First-principles data

Mg$_2$Pd$_2$In$_3$(100) in C2/m, no. 12, 9.1 Å thick layer by HSE -> calculated band gap 0.00 eV
CsNa$_2$Bi(110) in Fm-3m, no. 225, 11.5 Å thick layer by HSE -> ionisation energy 2.48 eV
ilmenite CdSnO3 in R-3 by HSE -> calculated largest energy gap near the Fermi level 2.744 eV, calculated occupied-unoccupied gap 2.744 eV; vs measured: band gap = 3.07 eV (ilmenite)
cubic Mn$_2$FeGa(110), 4.0 Å thick layer by r²SCAN -> E$_{vac}$ − E$_F$ 4.42 eV
vacancy-ordered double perovskite rubidium chloroplatinate, Cs$_{\mathrm{Rb}}$ defect, on 1 of 8 sublattice sites by GW (G0W0@r2SCAN) -> calculated largest energy gap near the Fermi level 4.419 eV, calculated occupied-unoccupied gap 4.419 eV
Ca$_2$Pd$_3$AuAs$_4$ in P-4m2, no. 115, neutral V$_{\mathrm{As}}$ defect (site 3 of 3), 40-atom simulation cell by DFT-LDA -> electronic density of states near the Fermi level (within about 0.4 eV) 0.431 states/eV per atom
Hf$_2$Zr$_2$P$_3$O in Cmmm, no. 65 by r²SCAN -> unit-cell edge length a 7.193 Å, b-axis lattice constant 10.21 Å, lattice parameter c 3.609 Å, volumetric mass density 8.122 g/cm3, average nearest-neighbor distance ⟨d$_{NN}$⟩ 2.499 Å, Zr–neighbour distance averaged over the 6 closest atoms 2.553 Å
HfTa$_2$VC$_3$ in R3m, no. 160, neutral v$_{\mathrm{C}}$ defect (next to 6 Ta), 28-atom simulation cell, with respect to the elemental phases by r²SCAN -> formation energy 0.49 eV
ZrCuGe in Pnma, Ti substituting for Zr, 1 in 8 by r2SCAN+SOC (remark: doubtful: it includes the strain energy of another functional's geometry) -> energy of substitution 0.68 eV
Cd$_2$GeAs$_4$ in Pnma, no. 62 by rMS-RPBEl -> calculated largest energy gap near the Fermi level 0.214 eV, calculated occupied-unoccupied gap 0.214 eV
Zr6CoAs2 in P31m, neutral As vacancy, 27-atom cell by r²SCAN -> electronic density of states near the Fermi level (within about 0.4 eV) 0.914 states/eV per atom
Zr5NbAu2 in P-4m2 by r²SCAN -> cell volume per atom 20.3 Å^3/atom
ZnInF$_5$ in C2/c, no. 15, neutral V$_{\mathrm{In}}$ defect, 28-atom simulation cell by r²SCAN -> net spin magnetisation per cell 3 Bohr magnetons, highest spin moment of any atom 0.465 Bohr magnetons
Ta$_4$Ru in I4/m, no. 87 by mBEEF -> electronic density of states near the Fermi level (within about 0.2 eV) 0.618 states/eV per atom
ZrAuGa in Pnma, no. 62, Si$_{\mathrm{Ga}}$ defect, on 1 of 8 sublattice sites by MACE-MPA-0+D3(BJ) (machine-learned potential) -> energy of substitution -0.46 eV
damiaoite (PtIn$_2$) by HSEsol -> electronic density of states near the Fermi level (within about 0.4 eV) 0.361 states/eV per atom
In2AlSb3 in Pmmn, (100) surface, 5.0 Å film by GGA-PBEsol (remark: doubtful) -> electronic density of states near the Fermi level (within about 0.2 eV) 0.300 states/eV per atom
purple gold (AuAl$_2$) by LDA (VWN) -> electronic density of states near the Fermi level (within about 0.4 eV) 0.302 states/eV per atom
wolframite InTaO4 in P2/c, Co substituting for Ta, 1 in 4 by HSE -> energy of substitution 9.88 eV
TiTaNb$_2$Co$_{12}$ in R3m, no. 160, neutral Ti$_{\mathrm{Co}}$ defect (next to 8 Co, 3 Nb and 1 Ti), 48-atom simulation cell by SG4 -> electronic density of states near the Fermi level (within about 0.4 eV) 1.129 states/eV per atom
NaCl-type scandium monoselenide(110), 15.3 Å thick layer by DFT-LDA -> E$_{vac}$ − E$_F$ 3.41 eV
Hf$_3$Au$_2$CuAl$_3$ in P31m, no. 157, neutral Al$_{\mathrm{Hf}}$ defect, 27-atom simulation cell, with respect to the elemental phases by MACE-MPA-0 (machine-learned potential) -> formation energy 0.77 eV
HfRh2Al5 in I4/mmm by optPBE-vdW (remark: doubtful: it includes the strain energy of another functional's geometry) -> formation enthalpy -0.71 eV atom⁻¹
antimony monophosphide in P-1, no. 2, neutral Sb$_{\mathrm{P}}$ defect, 36-atom simulation cell by r2SCAN+D3(BJ) (remark: doubtful: the cells may differ in a second way, such as a distortion that only some of them made, so their differences needn't come from the stated change) -> electronic density of states near the Fermi level (within about 0.4 eV) 0.154 states/eV per atom
YRh5SnP2 in P4/mmm, Ga substituting for Sn, 1 in 4 by r²SCAN -> energy of substitution 0.33 eV
Sr$_2$CaAu in Pnma, no. 62 by r²SCAN -> cell volume per atom 38.5 Å^3/atom
Ba2Ag4InSn3 in C222, Cd substituting for Sn (5-fold site), 1 in 9 by r²SCAN -> electronic density of states near the Fermi level (within about 0.4 eV) 0.469 states/eV per atom
PtAl$_5$ in I4/mcm, no. 140, Co$_{\mathrm{Pt}}$ defect, on 1 of 4 sublattice sites by SCAN (remark: doubtful: it includes the strain energy of another functional's geometry) -> energy of substitution 1.87 eV
Ag$_3$Cu$_4$ in P1, no. 1 by r2SCAN+rVV10+SOC -> electronic density of states near the Fermi level (within about 0.4 eV) 0.280 states/eV per atom
Fe$_2$Sb$_3$(10-11) in R-3c, no. 167, 10.4 Å thick layer by SCAN+rVV10 -> calculated band gap 0.00 eV
rock-salt lead polonide, neutral O$_{\mathrm{i}}$ defect, polonium-rich, 32 atoms/cell by HSE (remark: doubtful: it includes the strain energy of another functional's geometry) -> formation energy 0.45 eV
KTl$_4$Br$_5$ in Immm, no. 71, S$_{\mathrm{Br}}$ defect (site 1 of 3), on 1 of 15 sublattice sites by PET-MAD-S 1.6 (machine-learned potential) -> energy of substitution 2.00 eV